Calculated properties

stannite-type ZnCu2GeTe4, substitutional vanadium impurity at the Zn site, 1 in 5 by DFT-r2SCAN (remark: doubtful: the moment doesn't fit the electron count, so bands are partly filled on this k-mesh) => net μ_spin per cell 2.25 μB, highest spin magnetic moment among all atomic sites 2.342 μB
Nb3Te2 [I4/mmm], two-dimensional (2D) nanosheet, 1 layer by HSE06+D3(BJ) (remark: doubtful: it includes the strain energy of another functional's geometry) => ΔE_f -0.26 eV per atom
copper peroxide (CuO2) [R-3m], two-dimensional (2D) nanosheet, 4 layers by rev-vdW-DF2 => cleavage energy E_cl 0.51 J m-2
Sc4PdNi2Zn [R-3m] by vdW-DF2 => calculated band gap 0.00 eV